Calculated properties

formula & system & theory & remark & result \\
\hline
amorphous GeSe$_2$ network & reaction Se-Se + HBr → Se-Br + H-Se of one molecule with one Se-Se bond, at one 2.36 Å bond picked as typical, with the attacked Se bonded to 1 Ge and 1 Se, and the leaving Se to 1 Se and 1 Ge at an angle of 101° to the bond & r2SCAN+rVV10 & a learned potential made the glass & ZPE correction to the energy of the reactant complex (relative to the isolated molecule and pristine glass) 0.03 eV; zero-point vibrational energy correction to the reaction energy (isolated molecule and bare glass as reactants) 0.05 eV \\
amorphous GeSe network & reaction Ge-Se + CH3OH → Ge-OCH3 + H-Se of one molecule with one Ge-Se bond, one selected typical bond of 2.42 Å, first shell of 3 Se and 1 Ge around the attacked Ge and 2 Ge around the departing Se, whose bond angle is 93° & r2SCAN+rVV10 & a learned potential made the glass & ZPE correction to the energy of the reactant complex (relative to the isolated molecule and pristine glass) 0.06 eV \\
amorphous ZnSnO$_3$ network & reaction Zn-O + H2 → Zn-H + H-O of one molecule with one Zn-O bond, one representative bond of length 1.99 Å between the attacked Zn (bound to 4 O) and the departing O (bound to 4 Zn, at 90°, 109° and 113° to the bond) & r2SCAN+rVV10 & a learned potential made the glass & ZPE correction to the energy of the reactant complex (relative to the isolated molecule and pristine glass) 0.19 eV \\
organosilicate glass (SiCOH) with one methyl group to each Si (modelled as Si22C22O33H66) & reaction Si-CH3 + HBr → Si-Br + CH4 of one molecule with one Si-CH3 bond, at one 1.84 Å bond picked as typical, with the attacked Si bonded to 3 O and 1 C, and the leaving C to 3 H and 1 Si at angles of 109°, 112° and 112° to the bond & r2SCAN+rVV10 & the glass is a bond-switching model & ZPE correction to the energy of the reactant complex (relative to the isolated molecule and pristine glass) 0.05 eV; zero-point energy correction to the transition-state energy relative to the free gas and the empty glass 0.08 eV; ZPVE correction to the reaction energy (free molecule and guest-free glass as reactants, by-product released to the gas phase) 0.08 eV \\
hybrid organosilica glass (SiCOH) with CH$_2$ substituted for one in four bridging oxygens (simulation cell Si$_{32}$C$_{16}$O$_{48}$H$_{32}$) & reaction Si-O + H2S → Si-SH + H-O of one molecule with one Si-O bond, a single typical 1.62 Å bond between the attacked Si (bound to 3 O, 1 C) and the leaving O (bound to 2 Si, bond angle 133°) & r2SCAN+rVV10 & the glass is a bond-switching model & ZPE correction to the energy of the reactant complex (relative to the isolated molecule and pristine glass) 0.06 eV \\
organosilicate glass (SiCOH) with one methyl group to three Si (modelled as Si30C10O55H30) & reaction Si-O + HBr → Si-Br + H-O of one molecule with one Si-O bond, at one 1.62 Å bond picked for a low transition state, with the attacked Si bonded to 4 O, and the leaving O to 2 Si at an angle of 122° to the bond & r2SCAN+rVV10 & the glass is a bond-switching model & ZPE correction to the energy of the reactant complex (relative to the isolated molecule and pristine glass) 0.04 eV \\
amorphous Zr$_2$Al$_2$O$_7$ network & reaction Zr-O + H2 → Zr-H + H-O of one molecule with one Zr-O bond, for one 2.17 Å Zr–O linkage taken as typical, its attacked Zr having 7 bonds to O and its outgoing O having 1 to Al and 2 to Zr, at 97° and 107° to the linkage & r2SCAN+rVV10 & a learned potential made the glass & ZPE correction to the energy of the reactant complex (relative to the isolated molecule and pristine glass) 0.19 eV \\
hydrogenated amorphous silicon carbide (SiC:H) with 42% H (modelled as Si40C44H60) & reaction Si-C + CH3OH → Si-OCH3 + H-C of one molecule with one Si-C bond, at one 1.89 Å bond picked as typical, with the attacked Si bonded to 4 C, and the leaving C to 2 H and 2 Si at angles of 105°, 107° and 115° to the bond & r2SCAN+rVV10 & the glass is a bond-switching model & ZPE correction to the energy of the reactant complex (relative to the isolated molecule and pristine glass) 0.08 eV \\
Si$_{40}$O$_{70}$ model of amorphous SiOₓ with x = 1.75 & reaction Si-O + HCl → Si-Cl + H-O of one molecule with one Si-O bond, single typical site: bond length 1.62 Å, Si under attack with 4 O neighbors, departing O with 2 Si neighbors and a bond angle of 127° & r2SCAN+rVV10 & the glass is a bond-switching model & ZPE correction to the energy of the reactant complex (relative to the isolated molecule and pristine glass) 0.04 eV; zero-point vibrational energy correction to the reaction energy (isolated molecule and bare glass as reactants) 0.12 eV \\
amorphous SiOₓ with x = 1.5 (modelled as Si44O66) & reaction Si-O + H2 → Si-H + H-O of one molecule with one Si-O bond, at one 1.66 Å bond picked for a low transition state, with the attacked Si bonded to 2 O and 2 Si, and the leaving O to 2 Si at an angle of 147° to the bond & r2SCAN+rVV10 & the glass is a bond-switching model & ZPE correction to the energy of the reactant complex (relative to the isolated molecule and pristine glass) 0.05 eV; zero-point energy correction to the transition-state energy relative to the free gas and the empty glass 0.09 eV; zero-point vibrational energy correction to the reaction energy (isolated molecule and bare glass as reactants) 0.22 eV \\
H$_{12}$Si$_{108}$ model of a-Si:H with 10% H & reaction Si-H + CH3OH → Si-OCH3 + H2 of one molecule with one Si-H bond, one 1.49 Å Si–H bond chosen for a low-energy product, attacked Si bonded to 1 H and 3 Si, leaving H bonded to 1 Si & r2SCAN+rVV10 & a learned potential made the glass; some cells of the glass have a lower form & ZPE correction to the energy of the reactant complex (relative to the isolated molecule and pristine glass) 0.05 eV; zero-point energy correction to the transition-state energy relative to the free gas and the empty glass -0.07 eV; ZPVE correction to the reaction energy (free molecule and guest-free glass as reactants, by-product released to the gas phase) -0.18 eV \\
amorphous LaAlO$_3$ network & reaction Al-O + H2O → Al-OH + H-O of one molecule with one Al-O bond, at one 1.76 Å bond picked for a low transition state and for a low product, with the attacked Al bonded to 4 O, and the leaving O to 2 Al and 1 La at angles of 95° and 121° to the bond & r2SCAN+rVV10 & a learned potential made the glass; other bonds change too; the energy may include a settling of the glass & ZPE correction to the energy of the reactant complex (relative to the isolated molecule and pristine glass) 0.09 eV \\
amorphous Al3O3N & reaction Al-O + HBr → Al-Br + H-O of one molecule with one Al-O bond, at one 1.76 Å bond picked as typical, with the attacked Al bonded to 2 O and 2 N, and the leaving O to 3 Al at angles of 93° and 137° to the bond & r2SCAN+rVV10 & a learned potential made the glass; other bonds change too & ZPE correction to the energy of the reactant complex (relative to the isolated molecule and pristine glass) 0.11 eV \\
SiBCN glass (H atomic fraction 8%, model stoichiometry Si$_{28}$B$_{24}$N$_{54}$C$_8$H$_{10}$) & reaction B-C + CH3OH → B-OCH3 + H-C of one molecule with one B-C bond, for one typical 1.55 Å bond joining the target B (neighbors: 2 N, 1 C) to the leaving C (neighbors: 2 B, 2 Si, angles to this bond 99°, 111° and 118°) & r2SCAN+rVV10 & the glass is a bond-switching model; this glass's gap and easiest reactions may be those of defects & ZPE correction to the energy of the reactant complex (relative to the isolated molecule and pristine glass) 0.06 eV; zero-point energy correction to the transition-state energy relative to the free gas and the empty glass -0.06 eV; zero-point vibrational energy correction to the reaction energy (isolated molecule and bare glass as reactants) 0.10 eV \\
amorphous Ga2O3 & reaction Ga-O + NH3 → Ga-NH2 + H-O of one molecule with one Ga-O bond, at one 1.84 Å bond picked as typical, with the attacked Ga bonded to 4 O, and the leaving O to 3 Ga at angles of 114° and 114° to the bond & r2SCAN+rVV10 & a learned potential made the glass; other bonds change too; includes a lasting rearrangement of the glass & ZPE correction to the energy of the reactant complex (relative to the isolated molecule and pristine glass) 0.17 eV \\
amorphous GeS$_2$ network & reaction S-S + HCl → S-Cl + H-S of one molecule with one S-S bond, at one 2.06 Å bond picked for a low product, with the attacked S bonded to 1 S and 1 Ge, and the leaving S to 1 S and 1 Ge at an angle of 114° to the bond & r2SCAN+rVV10 & a learned potential made the glass & ZPE correction to the energy of the reactant complex (relative to the isolated molecule and pristine glass) 0.03 eV; zero-point energy correction to the transition-state energy relative to the free gas and the empty glass 0.05 eV; zero-point vibrational energy correction to the reaction energy (isolated molecule and bare glass as reactants) 0.06 eV \\
SiOCN glass (H atomic fraction 11%, model stoichiometry Si$_{40}$O$_{40}$N$_{18}$C$_{10}$H$_{14}$) & reaction Si-N + CH3OH → Si-OCH3 + H-N of one molecule with one Si-N bond, cleavage of one typical 1.72 Å bond between the attacked Si (bonded to 2 O, 2 N) and N (bonded to 3 Si, at 122° and 127° to the cleaved bond) & r2SCAN+rVV10 & the glass is a bond-switching model & ZPE correction to the energy of the reactant complex (relative to the isolated molecule and pristine glass) 0.10 eV \\
amorphous Hf$_2$Si$_2$O$_5$N$_2$ network & reaction Si-O + H2 → Si-H + H-O of one molecule with one Si-O bond, attack on Si bonded to 2 O and 2 N at one representative 1.66 Å bond, displacing O bonded to 1 Si and 2 Hf at 92° and 97° to the breaking bond & r2SCAN+rVV10 & a learned potential made the glass & ZPE correction to the energy of the reactant complex (relative to the isolated molecule and pristine glass) 0.17 eV \\